First-principles data

When cubic Pd6PtAg (space group Fm-3m, No. 225) is calculated with r2SCAN, the formation energy is -0.04 eV per atom.